Calculated properties

An O atom (bonded to 2 In, 1 Ga and 1 Zn; 3.58 Å from the defect) at an O vacancy holding two H (charge 0; as two H on metals; the missing O was bonded to 2 Ga and 2 Zn; nearest metals Ga at 1.8 Å, Zn at 2.1 Å, Ga at 2.7 Å, Zn at 2.7 Å and Zn at 3.6 Å) in low-density a-InGaZnO4 (ρ = 5.24 g/cm³) was studied in r²SCAN (remark: not checked against measurements; a learned potential made the glass; includes a lasting rearrangement of the glass; with the core hole its sign may differ), where its O 1s XPS binding energy shift (initial-state approximation) referenced to the mean of all O sites in the defect-free film equals 0.49 eV and its initial-state O 1s core-level binding energy shift relative to the same atom in the defect-free structure equals -0.30 eV.

Within r²SCAN, an O atom (bonded to 3 In and 1 Zn; 2.83 Å from the defect) at interstitial H (charge -1; as H on metal; nearest metals Zn at 1.8 Å, In at 1.8 Å, In at 2.8 Å, Ga at 2.9 Å and In at 3.0 Å) in amorphous multicomponent oxide with In, Ga and Zn cations in a mole ratio of 4:1:1 (remark: not checked against measurements; a learned potential made the glass; usually not the lowest form at this charge; without the cell's charged background, about 0.2 eV higher per unit of positive charge; with the core hole its sign may differ) is found to have an O 1s XPS binding energy shift (initial-state approximation) referenced to the mean of all O sites in the defect-free film of -0.12 eV and an initial-state O 1s core-level binding energy shift relative to the same atom in the defect-free structure of -0.08 eV.

Within r²SCAN, an O atom (bonded to 2 Ga and 1 Zn; 2.88 Å from the defect) at interstitial H (charge -1; as H on metal; nearest metals Zn at 1.6 Å, In at 2.1 Å, Ga at 2.4 Å, Ga at 3.1 Å and Ga at 3.2 Å) in amorphous In-Ga-Zn oxide (In:Ga:Zn = 1:3:2) (remark: not checked against measurements; a learned potential made the glass; usually not the lowest form at this charge; includes a lasting rearrangement of the glass; without the cell's charged background, about 0.2 eV higher per unit of positive charge; with the core hole its sign may differ) is found to have an O 1s XPS binding energy shift (initial-state approximation) referenced to the mean of all O sites in the defect-free film of 0.31 eV and an initial-state O 1s core-level binding energy shift relative to the same atom in the defect-free structure of -0.04 eV.

An O atom (bonded to 2 Ga and 1 Zn; 2.71 Å from the defect) at interstitial H (charge +1; as a hydroxyl; nearest metals Zn at 2.3 Å, Zn at 2.4 Å, Zn at 2.5 Å, Zn at 2.8 Å and Zn at 3.2 Å) in amorphous GaZnO_x (Ga/Zn = 1/1) was studied in r²SCAN (remark: not checked against measurements; a learned potential made the glass; without the cell's charged background, about 0.2 eV higher per unit of positive charge; with the core hole its sign may differ), where its O 1s XPS binding energy shift (initial-state approximation) referenced to the mean of all O sites in the defect-free film equals 0.40 eV and its initial-state O 1s core-level binding energy shift relative to the same atom in the defect-free structure equals 0.13 eV.

An O atom (bonded to 1 In, 1 Ga and 2 Zn; 2.73 Å from the defect) at an O vacancy holding one H (charge -1; as H on metal; the missing O was bonded to 3 In and 1 Zn; nearest metals In at 2.0 Å, In at 2.1 Å, Zn at 2.3 Å, In at 2.5 Å and Zn at 3.3 Å) in amorphous multicomponent oxide with In, Ga and Zn cations in a mole ratio of 2:1:1 was studied in r²SCAN (remark: not checked against measurements; a learned potential made the glass; it may ionize in a larger cell; metals trap two of the electrons, and in HSE06 such forms are almost never as stable as charge +1; includes a lasting rearrangement of the glass; without the cell's charged background, about 0.2 eV higher per unit of positive charge; with the core hole its sign may differ), where its O 1s XPS binding energy shift (initial-state approximation) referenced to the mean of all O sites in the defect-free film equals 0.00 eV and its initial-state O 1s core-level binding energy shift relative to the same atom in the defect-free structure equals -0.35 eV.

Within r²SCAN, an O atom (bonded to 3 In and 1 Zn; 3.35 Å from the defect) at an O vacancy holding two H (charge 0; as two H on metals; the missing O was bonded to 3 In and 1 Zn; nearest metals In at 2.1 Å, In at 2.2 Å, Zn at 2.3 Å, In at 3.1 Å and In at 3.2 Å) in amorphous multicomponent oxide with In, Ga and Zn cations in a mole ratio of 10:1:1 (remark: not checked against measurements; a learned potential made the glass; with the core hole its sign may differ) is found to have an O 1s XPS binding energy shift (initial-state approximation) referenced to the mean of all O sites in the defect-free film of -0.34 eV and an initial-state O 1s core-level binding energy shift relative to the same atom in the defect-free structure of -0.51 eV.

Within r²SCAN, an O atom (bonded to 3 Zn; 3.32 Å from the defect) at interstitial H (charge -1; as H on metal; nearest metals Zn at 1.7 Å, Zn at 1.7 Å, Zn at 2.6 Å, Zn at 2.6 Å and Zn at 2.7 Å) in amorphous InZnO_x (In/Zn = 1/3) (remark: not checked against measurements; a learned potential made the glass; usually not the lowest form at this charge; without the cell's charged background, about 0.2 eV higher per unit of positive charge; with the core hole its sign may differ) is found to have an O 1s XPS binding energy shift (initial-state approximation) referenced to the mean of all O sites in the defect-free film of -0.68 eV and an initial-state O 1s core-level binding energy shift relative to the same atom in the defect-free structure of -0.05 eV.

Within r²SCAN, an O atom (bonded to 2 In and 1 Ga; 3.64 Å from the defect) at an O vacancy holding one H (charge -1; as H on metal; the missing O was bonded to 3 In and 1 Ga; nearest metals Ga at 1.7 Å, In at 1.8 Å, In at 2.5 Å, Ga at 3.6 Å and Ga at 3.7 Å) in amorphous InGaO_x (In/Ga = 1/1) (remark: not checked against measurements; a learned potential made the glass; metals trap two of the electrons, and in HSE06 such forms are almost never as stable as charge +1; without the cell's charged background, about 0.2 eV higher per unit of positive charge; with the core hole its sign may differ) is found to have an O 1s XPS binding energy shift (initial-state approximation) referenced to the mean of all O sites in the defect-free film of 0.04 eV and an initial-state O 1s core-level binding energy shift relative to the same atom in the defect-free structure of 0.03 eV.